At the r²SCAN+U level, La4NiAl3O12 [I4/mmm] shows a Ni–O nearest-neighbor distance of 1.85 Å, an Al–O nearest-neighbor distance of 1.86 Å and a La–O nearest-neighbor distance of 2.68 Å.

At the r²SCAN+rVV10 level, Bi₃PS₃ [P2₁/m] shows a Bi–S nearest-neighbor distance of 2.56 Å and a Bi–P nearest-neighbor distance of 2.79 Å.

At the DFT (r2SCAN) level, ZrPdIn₂ [P4/mmm] shows a Pd–In nearest-neighbor distance of 2.82 Å and a Zr–In nearest-neighbor distance of 3.11 Å.

At the DFT (r2SCAN) level, Rb₃YPu₂O₉ [P3m1] shows a Pu–O nearest-neighbor distance of 1.99 Å, an Y–O nearest-neighbor distance of 2.22 Å and a Rb–O nearest-neighbor distance of 3.03 Å.

According to DFT (r2SCAN), Ba₂Ca₃Rh₂ [C2/m] has a Ca–Rh nearest-neighbor distance of 2.91 Å and a Ba–Rh nearest-neighbor distance of 3.00 Å.

At the DFT (r2SCAN) level, SnSbO₄ [Cmmm] shows a Sb–O nearest-neighbor distance of 1.98 Å and a Sn–O nearest-neighbor distance of 2.07 Å.

According to DFT (r2SCAN), Y₄CoGa [C2/c] has an Y–Co nearest-neighbor distance of 2.80 Å and an Y–Ga nearest-neighbor distance of 3.07 Å.

At the r²SCAN+rVV10 level, Al₃Te₃I [Pnma] shows an Al–I nearest-neighbor distance of 2.51 Å, a minimum Al–Al interatomic distance of 2.55 Å and an Al–Te nearest-neighbor distance of 2.64 Å.

According to r²SCAN+U+rVV10, NaMnBr4 [C2/c] has a Mn–Br nearest-neighbor distance of 2.47 Å and a Na–Br nearest-neighbor distance of 2.87 Å.

According to DFT (r2SCAN), Cs₂PbV₂O₇ [R3̄m] has a V–O nearest-neighbor distance of 1.69 Å, a Pb–O nearest-neighbor distance of 2.52 Å and a Cs–O nearest-neighbor distance of 3.23 Å.

According to r²SCAN+rVV10, Na2Ag2CaBr6 [C2/m] has an Ag–Br nearest-neighbor distance of 2.84 Å, a Ca–Br nearest-neighbor distance of 2.87 Å and a Na–Br nearest-neighbor distance of 2.91 Å.

According to DFT (r2SCAN), K₃Na₂IrO₆ [C2/m] has an Ir–O nearest-neighbor distance of 1.92 Å, a Na–O nearest-neighbor distance of 2.39 Å and a K–O nearest-neighbor distance of 2.56 Å.

According to DFT (r2SCAN), Ca₂TiIrO₆ [P2₁/c] has a Ti–O nearest-neighbor distance of 1.95 Å, an Ir–O nearest-neighbor distance of 1.99 Å and a Ca–O nearest-neighbor distance of 2.33 Å.

According to DFT (r2SCAN), CuZnPdF₆ [P3̄1c] has a Cu–F nearest-neighbor distance of 2.02 Å, a Zn–F nearest-neighbor distance of 2.03 Å and a Pd–F nearest-neighbor distance of 2.19 Å.

According to DFT (r2SCAN), YUS₃ [Pnma] has an Y–S nearest-neighbor distance of 2.74 Å and a U–S nearest-neighbor distance of 2.79 Å.

At the DFT (r2SCAN) level, BaPd2GaAl2 [Cmcm] shows a Pd–Al nearest-neighbor distance of 2.53 Å, a Pd–Ga nearest-neighbor distance of 2.66 Å and a Ba–Al nearest-neighbor distance of 3.41 Å.

At the DFT (r2SCAN) level, Mg₂IrAl₃ [R3̄m] shows an Ir–Al nearest-neighbor distance of 2.57 Å and a Mg–Al nearest-neighbor distance of 2.97 Å.

According to DFT (r2SCAN), V₄CrRu [Cmmm] has a V–Cr nearest-neighbor distance of 2.54 Å and a V–Ru nearest-neighbor distance of 2.54 Å.

According to DFT (r2SCAN), NaCuH3 [P-1] has a minimum H–H interatomic distance of 0.75 Å, a Cu–H nearest-neighbor distance of 1.64 Å and a Na–H nearest-neighbor distance of 2.34 Å.

According to DFT (r2SCAN), ZrCo3Si2 [P6/mmm] has a Co–Si nearest-neighbor distance of 2.28 Å and a Zr–Si nearest-neighbor distance of 2.87 Å.

According to DFT (r2SCAN), TiCu₃Zn₉ [C2/m] has a minimum Cu–Cu interatomic distance of 2.45 Å, a Cu–Zn nearest-neighbor distance of 2.45 Å and a Ti–Zn nearest-neighbor distance of 2.93 Å.

According to DFT (r2SCAN), Rb2NpF7 [C2/c] has a Np–F nearest-neighbor distance of 2.13 Å and a Rb–F nearest-neighbor distance of 2.79 Å.

According to r²SCAN+rVV10, C₃H₃BrN₂ [P2₁/c] has a H–N nearest-neighbor distance of 1.05 Å, a C–H nearest-neighbor distance of 1.08 Å, a C–N nearest-neighbor distance of 1.33 Å and a C–Br nearest-neighbor distance of 1.88 Å.

According to DFT (r2SCAN), TaCrGaC [P3̄m1] has a Cr–C nearest-neighbor distance of 2.03 Å, a Ta–C nearest-neighbor distance of 2.17 Å and a Cr–Ga nearest-neighbor distance of 2.73 Å.

At the DFT (r2SCAN) level, Rh5Ga4Sn [P4/mmm] shows a Rh–Ga nearest-neighbor distance of 2.59 Å and a Rh–Sn nearest-neighbor distance of 2.83 Å.

According to r²SCAN+rVV10, C₁₁H₁₅N₃O₄S [P1̄] has a C–H nearest-neighbor distance of 1.08 Å, an O–N nearest-neighbor distance of 1.23 Å, a C–N nearest-neighbor distance of 1.31 Å, a minimum C–C interatomic distance of 1.38 Å and an O–S nearest-neighbor distance of 1.44 Å.

According to r²SCAN+rVV10, RbSrInCl₆ [P3̄1c] has an In–Cl nearest-neighbor distance of 2.53 Å, a Sr–Cl nearest-neighbor distance of 2.89 Å and a Rb–Cl nearest-neighbor distance of 3.23 Å.

At the DFT (r2SCAN) level, Hf₃Co₂Ir [Cmmm] shows a Hf–Co nearest-neighbor distance of 2.75 Å and a Hf–Ir nearest-neighbor distance of 2.78 Å.

At the DFT (r2SCAN) level, SrPd₂Al [R3̄m] shows a Pd–Al nearest-neighbor distance of 2.57 Å and a Sr–Pd nearest-neighbor distance of 3.22 Å.

According to r²SCAN+U, K₃ZnNi₂F₉ [P3̄m1] has a Ni–F nearest-neighbor distance of 2.00 Å, a Zn–F nearest-neighbor distance of 2.02 Å and a K–F nearest-neighbor distance of 2.84 Å.

At the r²SCAN+rVV10 level, Rb₂HgNpCl₆ [R3̄] shows a Np–Cl nearest-neighbor distance of 2.61 Å, a Hg–Cl nearest-neighbor distance of 3.34 Å and a Rb–Cl nearest-neighbor distance of 3.34 Å.

According to DFT (r2SCAN), Li₂CdW₂O₈ [P1̄] has a W–O nearest-neighbor distance of 1.76 Å, a Li–O nearest-neighbor distance of 1.99 Å and a Cd–O nearest-neighbor distance of 2.24 Å.